Computed values

* CaGe3Sb3Te (space group P4/mmm): r²SCAN hyperbolic window width ΔE 0.14 eV, C* value in CIELAB colour space 2, CIE 1976 lightness (L*) 91, colour coordinate a* 0.00, CIE b* 2, smallest principal plasma frequency ħω_p 2.69 eV
* SrPtGa (space group #62): r²SCAN hyperbolic window width ΔE 0.00 eV, C* value in CIELAB colour space 6, CIE 1976 lightness (L*) 76, colour coordinate a* -4, CIE b* 4, smallest principal plasma frequency ħω_p 3.41 eV
* ScVC2 (space group R-3m): r²SCAN hyperbolic window width ΔE 0.00 eV, C* value in CIELAB colour space 7, CIE 1976 lightness (L*) 75, colour coordinate a* -2, CIE b* 7, smallest principal plasma frequency ħω_p 3.36 eV
* SrPt2Sb2 (space group P4/nmm): r²SCAN hyperbolic window width ΔE 0.00 eV, C* value in CIELAB colour space 14, CIE 1976 lightness (L*) 76, colour coordinate a* -3, CIE b* 13, smallest principal plasma frequency ħω_p 2.82 eV
* CaPtP (space group #26): r2SCAN+rVV10 hyperbolic window width ΔE 0.00 eV, C* value in CIELAB colour space 1, CIE 1976 lightness (L*) 73, colour coordinate a* 1, CIE b* 1, solar absorptance of a flat surface 56 %
* In3NbS2 (space group #187): r²SCAN hyperbolic window width ΔE 0.00 eV, C* value in CIELAB colour space 3, CIE 1976 lightness (L*) 82, colour coordinate a* 2, CIE b* 2, smallest principal plasma frequency ħω_p 1.57 eV
* ScNiGa5 (space group #123): r2SCAN+rVV10 hyperbolic window width ΔE 0.00 eV, C* value in CIELAB colour space 1, CIE 1976 lightness (L*) 82, colour coordinate a* -1, CIE b* 0.00, smallest principal plasma frequency ħω_p 4.01 eV
* Pt2Al (space group #62): r2SCAN+rVV10 hyperbolic window width ΔE 0.00 eV, C* value in CIELAB colour space 4, CIE 1976 lightness (L*) 80, colour coordinate a* 0.00, CIE b* 4, smallest principal plasma frequency ħω_p 3.33 eV